Ba2F2BrI (P4mm, No. 99), F_i[0], supercell size: 24 atoms by r2SCAN (remark: doubtful) => total magnetic moment per cell 0.333 μB, maximum local spin moment 0.107 μB